With HSE06 hybrid DFT, we obtain for NaSrInF6 (P312) a calculated band gap of 7.78 eV.
With DD-RSH-CAM, we obtain for ordered InP0.75As0.25 (P3m1) (uniaxial [0001] strain of +1.6%) a calculated band gap of 0.92 eV.
With TM, we obtain for RbAg2H2F (I4/mmm) a calculated band gap of 1.10 eV.
Calculations on Hf4N (Pm-3m) (uniaxial [001] strain of -1.5%) with HSE06 hybrid DFT yield a calculated band gap of 0.00 eV.
Calculations on β-bismuth sesquioxide with HSE06 hybrid DFT yield a calculated band gap of 2.68 eV. As measured, Bi2O3 (P-421c) has a band gap of 2.58 eV (β, indirect).
Calculations on TiMo2 (Fd-3m) with HSE06 hybrid DFT yield a calculated band gap of 0.00 eV.
With r2SCAN meta-GGA, we obtain for AlBN2 (Pmc2_1) a calculated band gap of 4.75 eV.
Calculations on ordered Cd0.5Hg0.5S (R3m) (under 4.5 GPa pressure) with HISS yield a calculated band gap of 1.57 eV.
With CAM-B3LYP, we obtain for ScHOSe (P2_1/m) a calculated band gap of 5.14 eV.
With MS-PBEl, we obtain for Zr5Ag (P4/mmm) a calculated band gap of 0.00 eV.
With DFT-LDA, we obtain for ordered Si0.5Ge0.5 (P3m1) a calculated band gap of 0.36 eV. Measurements on Si0.5Ge0.5 (alloy, amorphous) find an optical gap of 1.43 eV (film, hydrogenated a-Si,Ge:H, about 50 at.% Ge, magnetron sputtered, Tauc plot).
Calculations on Mg6Ga3Si2Ge (C2) (under biaxial strain of -2.4% in the (001) plane) with HSE06 hybrid DFT yield a calculated band gap of 0.00 eV.